Ni₂PrCaO₆ (001) in Pmn2₁, No. 31 was studied in DFT (r2SCAN), where its surface energy γ equals 1.41 J m⁻². VO₂ (100) in C2, No. 5 was studied in DFT (r2SCAN), where its surface energy γ equals 0.82 J m⁻². Ir₂Y₂Ge (101) in Immm, No. 71 was studied in DFT (r2SCAN), where its surface energy γ equals 1.37 J m⁻². hexagonal MnSb (11-24) was studied in DFT (r2SCAN), where its surface energy γ equals 0.72 J m⁻². Ni₃Ca₅ (100) in C2/m, No. 12 (no spin) was studied in DFT (r2SCAN), where its surface energy γ equals 0.44 J m⁻². Within DFT-PBEsol, SnGaO₃ (0001) in P-31m, No. 162 is found to have a surface energy γ of 0.82 J m⁻². Experiment gives C (diamond, Fd-3m) a surface energy of 5 J/m² (freshly cleaved, rounded value). The (110) surface of C in Fd-3m was studied in r²SCAN+rVV10, where its surface energy γ equals 5.29 J m⁻². Within DFT (r2SCAN), Ga₂Ta₅C₃ (10-11) in R-3m, No. 166 is found to have a surface energy γ of 2.40 J m⁻². Within DFT (r2SCAN), B2 IrSc (211) in Pm-3m, No. 221 is found to have a surface energy γ of 2.27 J m⁻². SnAl₂O₄ (211) in Ama2, No. 40 was studied in r²SCAN+rVV10 (remark: may be polar), where its surface energy γ equals 1.34 J m⁻². Bi₄Au₃La₃ (310) in I-43d, No. 220 was studied in DFT (r2SCAN) (remark: may be polar), where its surface energy γ equals 0.86 J m⁻². CdSbP (010) in C2, No. 5 was studied in r²SCAN+rVV10, where its surface energy γ equals 0.64 J m⁻².